Calculated properties

Crystal, System, Method, Remark, Formation energy (charge 0) [eV]
N on O's site in amorphous Ga-Zn oxide (Ga:Zn = 5:1), "at an O site originally bonded to Ga at 1.86 Å, Ga at 1.89 Å, Ga at 1.98 Å, Fermi level at the conduction band minimum, against ½N2 and ½O2", DD-PBE0, "a learned potential made the glass; not checked against measurements, and a related check on crystals missed; a single hole may be bound too weakly; one site in one model; may include the glass's own relaxation", 4.44